Task: estimate the r2SCAN+U+rVV10 result for ordered K₀.₅Na₀.₅CoCl₃ [C2/c].
Answer: E_form -1.43 eV per atom